Computed values

formula	space group	system	functional	remark	result
YFeB	P4/nmm, #129	-	r2SCAN+rVV10	-	magnetic moment 0.54 μB/atom
ZrSi2O6	C2/c, #15	silicon self-interstitial	DD-RSH-CAM	-	transition level above valence band (+4/+2) 4.30 eV; transition level below conduction band (+4/+2) 4.88 eV; transition level above valence band (+2/+1) 5.95 eV; transition level below conduction band (+2/+1) 3.22 eV; transition level above valence band (+1/0) 6.48 eV; transition level below conduction band (+1/0) 2.70 eV
eta2-CuAl	C2/m	dilute Co solute	r2SCAN meta-GGA	it replaces Cu	heat of solution at saturation 0.20 eV; change of volume -2.6 Å³ per solute atom
SrIrIn5	P4/mmm, #123	(100) slab, top layer SrIrIn2, then 3 In	r2SCAN meta-GGA	-	work function 3.40 eV
cubic InP	F-43m, #216	oxygen dopant on a phosphorus site complexed with a sulfur dopant on a phosphorus site	r2SCAN meta-GGA	the host may rearrange around O_P–S_P(0)	transition level above valence band (+2/0) 0.64 eV
CrSbS4	C2/m, #12	-	r2SCAN+rVV10	-	exfoliation energy 17.4 meV/Å²; exfoliation energy 63 meV/atom; exfoliation energy from a better stacking 17.7 meV/Å²
GeTaF7	P21	neutral F vacancy, site 2a at 0.38 0.98 0.4, F-rich	r2SCAN+rVV10	-	unrelaxed formation energy 5.61 eV; change of net moment 1 μB
Mg3ZnO4	Pm-3m	interstitial O	HSE06 hybrid DFT	further charges may be stable	transition level above valence band (0/-2) 3.73 eV; transition level below conduction band (0/-2) 0.47 eV
Lu3Ga5O12	Ia-3d	neutral Lu vacancy, Lu-rich	r2SCAN meta-GGA	-	formation energy 14.89 eV
NiAs-type MgTe	P63/mmc, #194	magnesium self-interstitial, under the most favorable growth conditions for the defect	r2SCAN+rVV10 with HSE06 band edges	further charges may be stable	formation energy with Fermi level at valence band top (charge +2) -1.00 eV; formation energy with Fermi level at valence band top (charge +1) 0.46 eV; formation energy with Fermi level at valence band top (charge 0) 1.95 eV
MgBe2Te3	Cc, #9	lithium dopant on a magnesium site, under the most favorable growth conditions for the defect	r2SCAN+rVV10 with HSE06 band edges	-	formation energy with Fermi level at valence band top (charge 0) 1.10 eV; formation energy with Fermi level at valence band top (charge -1) 1.19 eV
SrMgB2O5	P21/c, #14	lithium dopant on a magnesium site	r2SCAN with HSE06 band edges	further charges may be stable	transition level above valence band (0/-1) 1.90 eV; transition level below conduction band (0/-1) 4.72 eV
Mg2SnGeN4	Pmn21	Sn vacancy	HSE06 hybrid DFT	further charges may be stable	transition level above valence band (+4/+3) 0.25 eV; transition level below conduction band (+4/+3) 2.48 eV; transition level above valence band (+3/+2) 0.67 eV; transition level below conduction band (+3/+2) 2.06 eV; transition level above valence band (+2/+1) 1.57 eV; transition level below conduction band (+2/+1) 1.16 eV
monoclinic Cu2SiS3	-	sulfur self-interstitial, under the most favorable growth conditions for the defect	r2SCAN with HSE06 band edges	further charges may be stable	formation energy with Fermi level at valence band top (charge 0) 3.10 eV; formation energy with Fermi level at valence band top (charge -1) 5.04 eV; formation energy with Fermi level at valence band top (charge -2) 6.81 eV
Cu0.25Ga0.75N	P63mc, #186	disordered solid solution	r2SCAN meta-GGA	-	mean nearest neighbour distances (Ga–N) 1.94 Å; mean nearest neighbour distances (Cu–N) 1.96 Å
clinopyroxene CaMgGe2O6	-	europium dopant on a calcium site	r2SCAN with HSE06 band edges	-	transition level above valence band (+1/0) 3.24 eV; transition level below conduction band (+1/0) 1.93 eV